Computed values

EtOH adsorbed on Si(100)-(2×1), with one F on each dimer atom, intact molecule, surface coverage 0.85 nm^-2; r2SCAN+rVV10; total Bader charge summed over the adsorbate atoms, net of nuclear charge: 0.05 e; adsorption-induced vacuum level shift: -0.80 eV
splitting of surface-bound MoO2Cl2 into adsorbed MoO2Cl and one chlorine adatom on the silicon-terminated (112) face of tetragonal MoSi2 precovered with 7.3 oxygen atoms per square nanometer, in-plane cell area 1.24 nm²; r2SCAN+rVV10//rev-vdW-DF2 (remark: the same calculation in rev-vdW-DF2 missed its lab check on clean surfaces' barriers; the layer has a lower arrangement that the search missed; the surface itself rearranges; may include a further rebuilding of the surface; the clean surface's value is doubtful); coverage-induced shift of the transition-state energy from its clean-surface value, both relative to the gas phase: -0.54 eV
a 3-atom Sb cluster on bare monoclinic HfO2(-111), lowest heaped or upright form; r2SCAN+rVV10 (remark: the heaped form may be barely stable, or a saddle); r_min(Sb-Sb) within the cluster: 2.76 Å; distance to the nearest surface O atom: 2.25 Å; net Bader charge of the cluster: 0.09 e; net spin magnetization of the cluster by Hirshfeld partitioning: 0.9 μ_B; cluster–support adhesion energy, E_adh (gas-phase cluster fixed in the adsorbed geometry as reference, positive for binding): 1.08 eV
a-In–Ga–Zn–O with cation ratio In:Ga:Zn = 1:4:1, Ga atom (bonded to 4 O; 3.43 Å from the defect) at an O vacancy holding one H (charge -1; as H on metal; the missing O was bonded to 1 In and 2 Ga; nearest metals Ga at 1.7 Å, In at 1.8 Å, Ga at 2.3 Å, Ga at 3.2 Å and Ga at 3.3 Å); HSE06 on r2SCAN geometries (remark: such values missed their lab check; a learned potential made the glass; metals trap two of the electrons, and in HSE06 such forms are almost never as stable as charge +1); C_Q (e²qQ/h) of ⁷¹Ga: 9.1 MHz
CH3CH2CH2CH3* → CH3CH2CH2CH2* + H* on Ru(0001); harmonic transition-state theory on RPBE//rev-vdW-DF2; log10 of the reverse rate constant in s⁻¹ at 300 °C, per site at unit coverages: 6.8; common logarithm of the reaction probability per molecule striking the surface from the gas at 300 °C: -13.7
gaseous LaI3, name: lanthanum triiodide; ωB97X-D3(BJ); ZPE correction: 0.042 eV
an isolated pair of neutral P and Cl atoms, lowest electronic state found, head-on collision, by centre-of-mass energy; scalar-relativistic CCSD(T) (remark: not checked against measurements); distance of closest approach r0 at E = 1000 eV: 0.4285 Å; distance of closest approach r0 at E = 3000 eV: 0.2633 Å
rearranged form of fluorinated β-Ga2O3(010), with terminal F and bridging F, after replacing 4.4 O per nm² by 2 F each, removal of one surface atom as GaF3(g), 1.37 nm² cell; RPBE//r2SCAN+rVV10 (remark: not checked against measurements; a rebuilt layer, which a real surface needn't reach; an upper bound); removal energy at the easiest site found, with any ligands taken from the surface: 2.24 eV
a-SiO2 slab with 4.1 surface OH per nm², reaction O-H* + Hf(NMe2)4 → O-Hf(NMe2)3* + HNMe2 (Hf(NMe2)4 = tetrakis(dimethylamido)hafnium) at a full inhibitor layer of trimethoxy(phenyl)silane (bound by SiPh(OMe)3 + H* → SiC8H11O2* + CH4O; 2.1 per nm²), less one molecule per cell,, surface cell area 1.45 nm², p = 10 Pa; transition-state theory on rev-vdW-DF2//r2SCAN+rVV10 (remark: not checked against measurements; a higher saddle may lie on the way; an unconfirmed saddle; one patch of a glass that a learned potential made; the reference layer relaxed to a lower form; the slab has a lower form; with estimated vibrations); Arrhenius activation energy Ea with the adsorbed state as initial state, T = 250 °C: 0.27 eV; log10 k_fwd (k_fwd in s⁻¹, adsorbed reactant) at 250 °C: 8.2; log10 of the back-reaction rate constant in s⁻¹ at 250 °C: 0.5; log10 of the reaction probability per surface collision at 250 °C: -3.1
the reaction MoOCl4* → MoCl4* + O* on Mo(110) precovered with 5.3 NH per nm², 1.12 nm² cell; optB88-vdW//rev-vdW-DF2 (remark: the same calculation in rev-vdW-DF2 missed its lab check on clean surfaces' barriers; the layer rearranges into a higher form than its reference, and a lower one may exist; a pose with a barely broken bond is lower; an adsorbed state may be short-lived; it may split as it lands); Ea from the adsorbed reactant: 0.14 eV
interstitial B at the (113) twin boundary in C54 TiSi2, area per solute 0.72 nm², axis convention a < b < c; RPBE (remark: not checked against measurements; the fracture surfaces are metastable); solute-induced change in the work of separation per solute atom in the Rice-Wang model, lowest-energy site on either fracture surface (negative = embrittling): -0.52 eV
amorphous MoO3 with an OH density of 4.1 nm⁻², as a model of native Mo oxide, MoCl5 adsorbed on a full inhibitor layer of ethanol (bound by EtOH + OH* → C2H5O* + H2O; 3.4 per nm²), A = 1.46 nm² per cell; HSE06-D3(BJ)//r2SCAN+rVV10 (remark: not checked against measurements; one patch of a glass that a learned potential made); molecular adsorption energy, E(surface + molecule) − E(surface) − E(molecule): -1.30 eV
gaseous Si(OEt), name: ethoxosilicon; ωB97M-V without VV10//ωB97X-D3(BJ); permanent dipole moment (PDM): 1.70 D
a-In–Ga–Zn–O with cation ratio In:Ga:Zn = 4:2:3, In atom (with a share of the trapped electrons; neighbours O at 2.10, 2.18, 2.21 and 2.37 Å; nearest metal Ga at 3.13 Å; 1.67 Å from the defect) at an O vacancy (charge 0; the missing O was bonded to 2 In, 1 Ga and 1 Zn; nearest metals In at 1.7 Å, Zn at 1.9 Å, In at 2.5 Å, Ga at 2.6 Å and Zn at 3.5 Å); HSE06 ΔSCF on r2SCAN geometries (remark: not checked against measurements; a learned potential made the glass; it may ionize in a larger cell); In 3d core-level binding energy shift relative to the In average in the defect-free film: -1.06 eV
sinoite (Si2N2O), H–vacancy complex (H_i–V_O), in the q = -1 charge state; r²SCAN (remark: such values missed their lab check); O 1s binding energy shift relative to defect-free bulk in the initial-state approximation (single atom 3.3 Å from the defect centre): -0.58 eV; N 1s binding energy shift relative to defect-free bulk in the initial-state approximation (single atom 3.4 Å from the defect centre): -0.71 eV; N 1s binding energy shift relative to defect-free bulk in the initial-state approximation (single atom 3.6 Å from the defect centre): -0.56 eV; O 1s binding energy shift relative to defect-free bulk in the initial-state approximation (single atom 4.1 Å from the defect centre): -0.69 eV
clean platinum (111) surface, MoO2Cl2 adsorbed on a full inhibitor layer of bis(dimethylamino)dimethylsilane (bound by SiMe2(NMe2)2 → SiC6H17N2* + ½ H2; 1.2 per nm²), surface cell area 1.67 nm², p = 10 Pa; transition-state theory on r2SCAN+rVV10 (remark: not checked against measurements; with estimated vibrations); log10(equilibrium coverage) of the molecularly adsorbed species at 400 °C, as a fraction of sites and with reactions neglected: -1.2